DFT results

| crystal | case | method | remark | result |
|---|---|---|---|---|
| OH-covered monoclinic HfO$_{2}$(-111) (2.3 terminal OH nm⁻², 2.3 bridging OH nm⁻²) | band of the O-H stretch of OH bonded to two Hf (one mode per cell) at the reacting site after the step O-H* + HfCl4 → O-HfCl3* + HCl, slab model with a cell area of 1.3 nm² | GGA-PBEsol | not checked against measurements; the product may have lower forms | IR intensity per cell with the field normal to the surface 0.3 km/mol |
| H-covered Ge(001)-2×1, with its top layer of Si | band of the bend of SiH bonded to two Ge (the higher in wavenumber of 2 such; one mode per cell) at the reacting site after the step H* + H* → H2(g) (with both atoms from the first of two neighbouring top atoms that aren't dimerised (SiH-H and SiH-H); each site atom also has an outer H), slab model with a cell area of 2.6 nm² | r²SCAN+rVV10 | not checked against measurements; this method's intensities are noisy on Si and Ge, and weak ones by twofold or more; the product may have lower forms | IR intensity per cell with the field normal to the surface 0.3 km/mol |
| AlN(0001), with OH on three in four of the top Al atoms and H2O on the rest | band of the O-H stretch of weakly hydrogen-bonded OH bonded to Al (the higher in wavenumber of 2 such; one mode per cell), 1.0 nm² cell | rev-vdW-DF2 | not checked against measurements; the slab has an unscreened polarization field | IR intensity per cell with the field normal to the surface 4.6 km/mol |
| (2×1) reconstruction of clean Si(001) | band of the antisymmetric Si-H stretch of SiH2 bonded to two Ge (one mode per cell) at the reacting site after the step SiH2(g) → SiH2* (at the two atoms of one dimer (bare Ge and bare Ge)), slab model with a cell area of 2.4 nm² | GGA-PBEsol | not checked against measurements; the product may have lower forms; rough, from few k-points | in-plane IR intensity per cell (x + y) 81 km/mol |
| β-Si$_{3}$N$_{4}$(0001) functionalized with NH$_{2}$ at 6.0/nm² and NH at 6.0/nm² | band of the umbrella of CH3 bonded to N (6 modes per cell) at the reacting site after the step N-H* + Hf(NMe2)4 → N-Hf(NMe2)3* + HNMe2, slab model with a cell area of 1.5 nm² | GGA-PBEsol | not checked against measurements; the product may have lower forms | IR intensity per cell with the field normal to the surface 0.8 km/mol |
| a-SiO$_{2}$ surface at a coverage of 4.1 OH/nm² | band of the wag of SiH2 bonded to I and O (one mode per cell) at the reacting site after the step O-H* + SiH2I2 → O-SiH2I* + HI, slab model with a cell area of 1.5 nm² | rev-vdW-DF2 | not checked against measurements; one small patch, and a learned potential made the glass; the product may have lower forms | IR intensity per cell with the field normal to the surface 1.4 km/mol |
| bare Co(0001) | band of the wag of CH2 bonded to C and S (mixed with the rock of CH3 bonded to C; one mode per cell) at the reacting site after the step EtSH → SEt* + H* (EtSH dissociates at a bond to H), 0.8 nm² cell | rev-vdW-DF2 | not checked against measurements; the product may have lower forms | IR intensity per cell with the field normal to the surface 12 km/mol |
| a-InGaZnO$_{4}$ surface at a coverage of 6.9 OH/nm² | band of the O-H stretch of OH bonded to Ga (one mode per cell), slab model with a cell area of 1.2 nm² | rev-vdW-DF2 | not checked against measurements; one small patch, and a learned potential made the glass | IR intensity per cell with the field normal to the surface 3.5 km/mol |
| hydroxylated α-Al$_{2}$O$_{3}$(0001) surface with 15.3 bridging OH groups per nm² | band of the bend of CH bonded to two C and Hf (the 7th highest in wavenumber of 8 such; one mode per cell) at the reacting site after the step O-H* + Hf(MeCp)2Me(OMe) → O-Hf(MeCp)2(OMe)* + CH4, slab model with a cell area of 1.4 nm² | GGA-PBEsol | not checked against measurements; the product may have lower forms | IR intensity per cell with the field normal to the surface 9.7 km/mol |
| (111)-oriented bixbyite In$_{2}$O$_{3}$ with a hydroxylated surface (bridging OH: 3.4 nm⁻²) | band of the O-H stretch of OH bonded to three In (3 modes per cell), slab model with a cell area of 1.8 nm² | GGA-PBEsol | not checked against measurements | IR intensity per cell with the field normal to the surface 48 km/mol |
| ZB ZnS(110) at a coverage of 1 H$_{2}$S per top-layer Zn (2/3 as H$_{2}$S*, 1/3 as SH* + H*) | band of the S-H stretch of SH bonded to Zn (mixed with the S-H stretch of SH2 bonded to Zn; the higher in wavenumber of 2 such; one mode per cell), slab model with a cell area of 1.2 nm² | rev-vdW-DF2 | not checked against measurements | IR intensity per cell with the field normal to the surface 0.2 km/mol |